Q: What does r²SCAN give for rhombohedral gadolinium oxyfluoride?
A: The Curie–Weiss θ is -13 K.

Q: What does r²SCAN+rVV10 give for RbRuS2 (space group C2/c)?
A: The ΔE_f is -0.78 eV per atom.